We ran SevenNet-0 (machine-learned potential) on RhCoCuNi [Pmm2] (Pmm2 order with 100% unlike pairs) and found that its energy per atom referenced to the Pmm2-ordered phase with 50% unlike pairs is -14.91 meV atom⁻¹.